With r2SCAN meta-GGA, we obtain for Ti on a Ni site at the Σ7 (321)[-111] symmetric tilt grain boundary of CsCl-structured NiAl (Ni substitutional site, 0.5 Å off the boundary plane, 1 solute/0.92 nm²) (remark: not checked against measurements) a ΔE_seg from a substitutional site in bulk NiAl (negative = attractive) of -0.75 eV.

With r2SCAN meta-GGA, we obtain for S substituting for Al at the coincidence interface of NiAl(110) with N-terminated wurtzite AlN(000-1) (substituting for Al 0.9 Å from the interface plane, one solute atom per 0.93 nm², matched at 8:11 surface cells, rotated by 12.4°, AlN strained by 3.7% and -2.7%) (remark: not checked against measurements; an idealized interface, with no sites tried inside the AlN) a ΔE_seg from a substitutional site in bulk NiAl (negative = attractive) of -1.90 eV.

Calculations on Co substituting for Ni at the coincidence interface of NiAl(110) with Ta-terminated WC-type TaN(0001) (on the most strongly compressed Ni site, 1.51 nm²/solute, 13:20 matched surface cells, rotated 16.1°, TaN strained by 1.5%/-0.6%) with r2SCAN meta-GGA (remark: not checked against measurements; an idealized interface, with no sites tried inside the TaN) yield a ΔE_seg from a substitutional site in bulk NiAl (negative = attractive) of 0.01 eV.